When ZrSnO<sub>4</sub> [#65] is calculated with r²SCAN (remark: without LO-TO splitting), the ω<sub>max</sub>(Γ) is 765 cm⁻¹. When LiAgSO<sub>4</sub> [#82] is calculated with HSE06, the mean atomic volume is 14 Å³/atom. When ZrTiAs [#139] (under 5 GPa) is calculated with HSE06, the mean atomic volume is 17 Å³/atom. We ran PBEsol on In<sub>3</sub>GaAl<sub>2</sub>P<sub>6</sub> [#156] and found that its mean atomic volume is 23 Å³/atom. We ran HSE06 on BiPO<sub>4</sub> (bismuth phosphate) [#63] (under 6 GPa) and found that its calculated direct gap E<sub>g</sub>,dir is 5.565 eV. When fluorite-type nickel disilicide is calculated with MACE-MPA-0 (machine-learned potential) (remark: without LO-TO splitting), the ω<sub>max</sub>(Γ) is 269 cm⁻¹. When LiYCl4 [C2/m] (+1% uniaxial strain along [010]) is calculated with PET-OMat-S+D3(BJ) (machine-learned potential), the mean atomic volume is 25 Å³/atom. We ran PBEsol on CdGa4P4Se [R3m] (+1.8% shear strain between [1-100] and [11-20]) (remark: without LO-TO splitting) and found that its ω<sub>max</sub>(Γ) is 367 cm⁻¹. When ordered Mg<sub>0.2</sub>Hg<sub>0.4</sub>Zn<sub>0.4</sub>Te [#160] is calculated with PET-MAD-S 1.6 (machine-learned potential), the mean atomic volume is 32 Å³/atom. We ran HSE06 on MgSc<sub>2</sub>CAs [#123] and found that its mean atomic volume is 17 Å³/atom. When Hf<sub>2</sub>Ru [#164] is calculated with HSE06, the mean atomic volume is 18 Å³/atom. We ran r²SCAN on Sr<sub>2</sub>Cu<sub>3</sub>Ge [#166] and found that its lowest zone-center optical phonon frequency (negative if imaginary) is 52.31 cm⁻¹. When In<sub>2</sub>Ga<sub>2</sub>BAs<sub>5</sub> [#119] is calculated with MACE-MPA-0 (machine-learned potential), the mean atomic volume is 24 Å³/atom. When YAgTe<sub>2</sub> [#156] is calculated with PBEsol, the formation enthalpy is -0.9 eV/atom. When InBiO2 [C2/m] is calculated with MACE-MPA-0 (machine-learned potential), the mean atomic volume is 17 Å³/atom. When CoPt<sub>2</sub>Ni<sub>2</sub> [#107] is calculated with PBEsol, the lowest zone-center optical phonon frequency (negative if imaginary) is 79.70 cm⁻¹. When SnF<sub>4</sub> (tin(IV) fluoride) [#217] (under 6 GPa) is calculated with PBEsol+D3(BJ), the lowest zone-center optical phonon frequency (negative if imaginary) is -155.7 cm⁻¹. When Sr4SeSBr4 [C2/m] is calculated with rVV10, the bulk modulus K is 23 GPa. When B2 IrAl [Pm-3m] (+2.25% biaxial strain in the (110) plane, other dimensions held) is calculated with r²SCAN, the lowest zone-center optical phonon frequency (negative if imaginary) is 246.1 cm⁻¹. When Pb2Sn2SeTe3 [R3m] (-0.5% biaxial strain in the (0001) plane) is calculated with MACE-MPA-0 (machine-learned potential) (remark: without LO-TO splitting), the ω<sub>max</sub>(Γ) is 150 cm⁻¹. When Ba3SrSn8 [Pmn21] is calculated with optB88-vdW (remark: doubtful: it includes the strain energy of another functional's geometry), the ΔH<sub>mix</sub> relative to BaSn<sub>2</sub> (Pnma) and SrSn<sub>2</sub> (Pnma) is -5.831 meV atom⁻¹. When Cs<sub>2</sub>MgPbSe<sub>4</sub> [#121] is calculated with r²SCAN+rVV10, the m<sub>e</sub>* is 1.04 m₀. When ordered Hg<sub>0.6</sub>Zn<sub>0.4</sub>S<sub>0.2</sub>Te<sub>0.8</sub> [#8] is calculated with Stillinger-Weber (force field), the lowest zone-center optical phonon frequency (negative if imaginary) is 41.83 cm⁻¹. When orthorhombic SrCuO<sub>2</sub> (under 2.5 GPa) is calculated with mTASK, the electronic DOS in a window of about ±0.2 eV centered on the Fermi energy is 0.155 states/eV per atom. We ran PBEsol on YCuC2 [Amm2] and found that its ρ(300 K) is 34 micro-ohm cm. We ran PBEsol on TaRh<sub>2</sub>Ru [#123] (using the TaRh<sub>2</sub>Ni cell parameters) and found that its electronic DOS in a window of about ±0.2 eV centered on the Fermi energy is 0.726 states/eV per atom, its Fermi-surface average of v<sub>F</sub> is 5.055 10⁵ m/s, its orientationally averaged unscreened plasma frequency is 6.505 eV, its intraband plasma frequency ω<sub>p</sub> (E ∥ ab) is 6.297 eV, its free-carrier plasma energy in the c direction is 6.902 eV and its ρ<sub>0λ</sub> averaged over transport directions is 6.674 10⁻¹⁶ Ω m². We ran PBEsol+DMFT on HfTiNbN3 [I4mm] and found that its max. long-lived d moment (PM state) is 0.103 μ_B, its maximum instantaneous local moment of a d shell is 1.602 μ_B and its mass enhancement m*/m is 1.142. When Y<sub>3</sub>PtNi<sub>2</sub> [#123] is calculated with HSE06, the mean atomic volume is 20 Å³/atom. When Sc<sub>4</sub>In<sub>3</sub>N<sub>7</sub> [#160] (uniaxial [0001] strain of -3%) is calculated with r²SCAN, the lowest zone-center optical phonon frequency (negative if imaginary) is 72.62 cm⁻¹, the mean clamped-ion dielectric constant is 8.500 and the static refractive index n(0) averaged over directions is 2.916. We ran PBEsol on AgCuGa<sub>2</sub> [#139] and found that its lowest zone-center optical phonon frequency (negative if imaginary) is 77.31 cm⁻¹. We ran HSE06 on CdInPSe [R3m] (-4.5% uniaxial strain along [0001], other dimensions held) and found that its calculated bandgap energy is 1.4 eV. When MnBeGeSiAs<sub>4</sub> [#82] is calculated with LDA, the magnetic moment per atom is 0.6 Bohr magnetons per atom.